Computed values

Q: What does r2SCAN meta-GGA give for TiFe3N (P4/nmm)?
A: The energy of formation is -0.72 eV per atom.

Q: What does r2SCAN meta-GGA give for Li$_{14}$Si$_3$O$_{13}$ (C2)?
A: The volume is 9.2 Å³ per atom.

Task: estimate the PBEsol+DMFT at 600 K result for Ac$_2$MnTcO$_6$ (actinium manganese technetium oxide) (Fm$\bar{3}$m) (double counting: following, kelvin: 600).
Answer: magnetic ions' share of the states at the poorer edge of that gap 58 %

Q: What does r2SCAN meta-GGA give for Lu$_2$ScTl$_3$ intermetallic (P4/mmm)?
A: The energy of formation is -0.32 eV per atom.

Task: estimate the r2SCAN+rVV10 result for ScCa$_2$CSb (P4/mmm).
Answer: energy of formation -0.71 eV per atom

Task: estimate the r2SCAN meta-GGA result for Na$_2$SiB$_3$ (R$\bar{3}$m).
Answer: volume 14.7 Å³ per atom

Task: estimate the r2SCAN meta-GGA result for NbRhBe4 (Cmmm).
Answer: energy of formation -0.30 eV per atom

Task: estimate the r2SCAN meta-GGA result for PtGa2Te4 (P-3m1).
Answer: energy of formation -0.42 eV per atom

Q: What does r2SCAN+rVV10 give for Na$_2$Bi$_2$Fe$_3$F$_{17}$ (sodium bismuth iron fluoride) (P$\bar{1}$)?
A: The bulk modulus is 38 GPa.

Q: What does r2SCAN meta-GGA give for VW$_8$ intermetallic (I4/mmm)?
A: The volume is 15.6 Å³ per atom.

Task: estimate the HSE06 hybrid DFT result for CsYbBr$_3$ (cesium ytterbium bromide) (Pm$\bar{3}$m).
Answer: computed least direct gap 2.99 eV

Q: What does r2SCAN+rVV10 give for Y$_2$PF$_2$ (R$\bar{3}$m)?
A: The energy of formation is -2.92 eV per atom.

Task: estimate the r2SCAN meta-GGA result for Li$_2$MgSnS$_4$ (lithium magnesium tin sulfide) (Pc).
Answer: density 2.65 g/cm³, energy above competing phases -14 meV/atom and cohesive energy 3.72 eV/atom

Task: estimate the r2SCAN+rVV10 result for Tl$_3$InCl$_4$ (thallium indium chloride) (R3m).
Answer: computed band gap 1.54 eV

Task: estimate the r2SCAN meta-GGA result for Tm$_4$SiC$_2$ (Cmcm) (remark: 4f moments left out).
Answer: net moment 0.06 μB per atom

Task: estimate the the Bethe-Salpeter equation (on r2SCAN's bands) result for B$_2$C (P4/mbm).
Answer: binding energy of the lowest singlet exciton by the Bethe-Salpeter equation 0.227 eV, height of the first bright exciton above the lowest singlet 12 meV, separation of the lowest singlet from the first that isn't dark 12 meV, total oscillator strength of the first bright exciton 0.27 per nm³ and best-polarised oscillator strength of the first bright exciton 0.8 per nm³